Simulation summary

Fe2Co2PtNi (space group P-3m1) by PBEsol+DMFT → calculated band gap E_g 0.00 eV
ordered MgS0.2Te0.8 (space group I-4m2) by HSE06 → volume per atom 31.1 A^3/atom
CsClF6(11-20) slab (space group R-3), 11.8 Å film by r2SCAN+SOC (remark: doubtful: it includes the strain energy of another functional's geometry) → specific surface energy 0.09 J/m^2
Mn3FeS6 (space group R-3), Ti substituting for Mn (site 1 of 2), 1 in 9 by PBEsol+DMFT → highest long-lived on-site d-electron moment in the paramagnetic (PM) phase 3.783 μB, instantaneous d-shell moment (maximum over sites) 3.932 μB
LaAu2ZnAl, (100) film, about 8 Å thick, with Ge for the outermost Al by PBEsol → D(E) averaged from about 0.2 eV below to about 0.2 eV above E_F 0.585 states/eV per atom
Mg2CdSe3 (space group Cc) by mBJ (remark: doubtful) → hole conductivity effective mass (directional harmonic mean) 0.651 m_0
Ti3Nb3GeSi2, slab model of the (10-10) surface, about 12 Å thick (on the ordered crystal's own axes), with Sn for the outermost Si by r2SCAN → D(E) averaged from about 0.2 eV below to about 0.2 eV above E_F 0.684 states/eV per atom
Mn3Ir (space group Pm-3m), (111) surface, 4.1 Å film by r2SCAN (remark: doubtful) → electron work function 3.99 eV
MgC2, slab model of the (110) surface, about 14 Å thick, with Si for the outermost C by PBEsol → avg. NN distance r_NN 1.614 Å, height difference Δz between the highest and lowest atoms 13.67 Å, nearest-neighbor distance between a substituted site and the rest of the film 1.704 Å
HfPd6Zn5(010) slab (space group Cmmm), 12.0 Å film by r2SCAN → electron work function 4.44 eV
V3W3Cr2, slab model of the (010) surface, about 8 Å thick ({110} on the underlying tetragonal axes), with Ta for the outermost V by PBEsol → avg. NN distance r_NN 2.537 Å, height difference Δz between the highest and lowest atoms 6.755 Å, nearest-neighbor distance between a substituted site and the rest of the film 2.605 Å
ScAg3P2O8 (space group C2/m) by r2SCAN → volume per atom 12.6 A^3/atom